According to PET-OMat-S+D3(BJ) (machine-learned potential), ZrSn₂S₄Se₂ (Cm) (remark: without LO-TO splitting) has a highest zone-center phonon frequency of 320 cm⁻¹. At the LDA level, CdO (cadmium oxide) (Fm-3m) (-4.5% uniaxial strain along [001], other dimensions held) shows a density of states within about 0.2 eV of the Fermi level of 0.119 states/eV per atom, an energy relative to the unstrained cell of 24.52 meV/atom and a uniaxial stress, positive in tension of -15.29 GPa. At the evGW0@r2SCAN level, B1 YN shows a calculated band gap of 0.89 eV. Measurements on it find a band gap of 1.5 eV. According to r²SCAN, Pt4NiCu3 (P4/mmm) (+3% uniaxial strain along [100], other dimensions held) has a net magnetic moment of 0.24 μB per atom.